Within SCAN+rVV10, Ge5Si2C [Cmm2] (at 4 GPa) is found to have a DOS within ~0.2 eV of E_F of 0.051 states/eV per atom.